Calculated properties

[r2SCAN] V5Ir in Cmmm, (010) surface, 6.2 Å film: average nearest-neighbour interatomic distance = 2.532 Å, separation of the film's two opposite outermost atomic planes = 4.198 Å, separation of the closest pair of atoms = 2.498 Å
[r2SCAN] ordered Sn0.1Ge0.3Si0.6 in I-4m2, neutral Ge vacancy defect (Vac_Ge) (site 1 of 2), 30-atom cell, from the pure elements: E_form = 3.90 eV
[LDA] MgY2Cu2 in P4/mbm, neutral interstitial Y (Y_i), 30-atom cell, from the pure elements (remark: doubtful: it includes the strain energy of another functional's geometry): E_form = 1.70 eV
[LDA] WOI3 in P42/mnm: density of states N(E) averaged over approximately E_F ± 0.4 eV = 0.682 states/eV per atom
[LDA] CrMoAs2 in Pmc21, (010) surface, 6.2 Å film (remark: doubtful: it includes the strain energy of another functional's geometry): surface energy per unit area = 2.52 J m-2
[r2SCAN] Ni2Si (dinickel silicide) in Fm-3m, (111) slab, 12.1 Å film: theoretical E_gap = 0.00 eV [measured: bulk Ni2Si (Pnma): band gap = 0 eV (metallic, no gap)]
[SCAN] SrMgGe in Pnma: theoretical E_gap = 0.25 eV
[PBEsol] Sc4FeCo3 in I4/mmm, (100) slab, 6.5 Å film: electron work function = 4.05 eV
[HSE03] LaScNi2Ga2 in P-3m1, neutral Ga-on-Sc antisite (Ga_Sc), 24-atom cell: density of states N(E) averaged over approximately E_F ± 0.4 eV = 0.564 states/eV per atom
[PBEsol] chalcopyrite silver indium ditelluride, Gd on the Ag site (Gd_Ag), 1 in 8 (remark: doubtful): total spin moment m_s of the cell = 6.783 μ_B, maximum site-projected spin moment = 6.813 μ_B
[PBEsol] LiSr4Fe3O12 in Im-3m, neutral O vacancy defect (Vac_O) (next to 1 Fe), 40-atom cell, from the pure elements: E_form = 0.13 eV
[r2SCAN+SOC] Sc2Pd2Sn in P4/mbm: density of states N(E) averaged over approximately E_F ± 0.2 eV = 0.484 states/eV per atom
[BEEF-vdW] Ga3Al4N7 in C2/m: theoretical maximum gap around the Fermi energy = 2.248 eV, theoretical electronic gap between occupied and empty levels = 2.248 eV
[r2SCAN] elpasolite Rb2NaCuF6: enthalpy of formation = -2.61 eV atom⁻¹
[HSE12s] La3SbO3 in P-1, Si on the Sb site (Si_Sb), 1 in 4: theoretical electronic gap between occupied and empty levels = 0.000 eV
[r2SCAN] ScGaAl in P-6m2, Hf on the Sc site (Hf_Sc), 1 in 12 (remark: doubtful): ΔE_sub = 0.53 eV
[r2SCAN] GaPbIO6 in P312, (11-20) slab, 10.3 Å film: VBM depth below vacuum = 7.46 eV
[DD-PBE0] 8H-SiC in P63mc, Pb substituting for Si (site 2 of 4), 12.5% Pb: theoretical maximum gap around the Fermi energy = 0.820 eV, theoretical electronic gap between occupied and empty levels = 0.820 eV [measured: undoped SiC (8H, P63mc): band gap = 2.86 eV (indirect, exciton gap)]
[PET-OMat-S (machine-learned potential)] Sc3O in R-3c, Lu substituting for Sc, 1 in 24: ΔE_sub = 0.14 eV
[r2SCAN] AlVO4 (aluminium orthovanadate) in C2/m, (001) slab, 6.0 Å film: electron affinity χ = 4.65 eV
[PBEsol+DMFT] Nb2ZnAl3 in P63/mmc, (10-10) slab, 4.4 Å film: largest long-lived d-shell local moment in the paramagnetic state = 0.253 μ_B, highest instantaneous on-site magnetic moment of the d electrons = 1.790 μ_B, QP mass enhancement = 1.136
[HSE06] NbTi5C6 in P2/m, N on the C site (N_C) (site 2 of 4), 1 in 24: density of states N(E) averaged over approximately E_F ± 0.4 eV = 0.172 states/eV per atom
[LDA] MgRuIn2 in Cmcm, Fe on the Ru site (Fe_Ru), 1 in 6: density of states N(E) averaged over approximately E_F ± 0.4 eV = 0.583 states/eV per atom, near-E_F spin polarization = -11.81 %, total spin moment m_s of the cell = 2.557 μ_B, maximum site-projected spin moment = 2.471 μ_B
[PET-OMat-S (machine-learned potential)] MoCoGa in I4mm: G_Hill = 84.12 GPa, Young's modulus (Voigt–Reuss–Hill average) = 219.1 GPa, elastic constant C11 = 294.9 GPa, elastic constant C12 = 115.0 GPa, elastic constant C13 = 154.8 GPa, elastic constant C33 = 226.6 GPa